{"compound": "GaAl6P7", "space_group": "R3m", "system": "on the lattice of GaAl6As7", "method": "DFT-PBEsol", "electron band mass [m0]": 0.13}
{"compound": "ordered Ga0.2Al0.8P0.8As0.2", "space_group": "R3m", "system": "at 8 GPa", "method": "DFT (LDA)", "electron band mass [m0]": 0.31}
{"compound": "ordered Sn0.125Si0.875C", "space_group": "Pm", "system": "+4.5% shear strain between [010] and [001]", "method": "GFN1-xTB (tight binding)", "electron band mass [m0]": 0.58}
{"compound": "Bi2FeGaO6", "space_group": "R3", "method": "DFT-PBEsol", "remark": "doubtful", "electron band mass [m0]": 6.57}
{"compound": "TiWO5", "space_group": "Pm", "method": "r2SCAN+rVV10", "remark": "doubtful", "electron band mass [m0]": 0.75}
{"compound": "Al6Sb5As", "space_group": "Pm", "system": "-1.5% uniaxial strain along [100]", "method": "DFT-PBEsol", "electron band mass [m0]": 0.15}
{"compound": "ordered Cd0.75Hg0.25S", "space_group": "P3m1", "method": "DFT-r2SCAN", "electron band mass [m0]": 0.11}
{"compound": "ordered Mg0.5Cd0.5S0.5Se0.5", "space_group": "P3m1", "system": "+3.6% uniaxial strain along [11-20], other dimensions held", "method": "DFT-PBEsol", "electron band mass [m0]": 0.15}
{"compound": "RbLaSn2O6", "space_group": "P4/mmm", "system": "+1.5% biaxial strain in the (100) plane, other dimensions held", "method": "DFT-PBEsol", "electron band mass [m0]": 0.18}
{"compound": "YScGa2O6", "space_group": "P-3m1", "system": "+3% biaxial strain in the (10-10) plane", "method": "DFT-r2SCAN", "electron band mass [m0]": 0.36}
{"compound": "LaYAl2O6", "space_group": "P4/mmm", "method": "PW91", "electron band mass [m0]": 0.54}
{"compound": "ordered Zr0.5Ti0.5O2", "space_group": "P2/c", "system": "+2% biaxial strain in the (010) plane, other dimensions held", "method": "BLYP", "electron band mass [m0]": 0.74}